First-principles data

Calculations on Cs8Mg4CrO4(SeO4)7·24H2O in P1 with r²SCAN yield a V/N of 12.3 Å^3/atom.

With r²SCAN, we obtain for ZnMgO2 in No. 156 a lowest E_f (antisite pair) of -0.01 eV.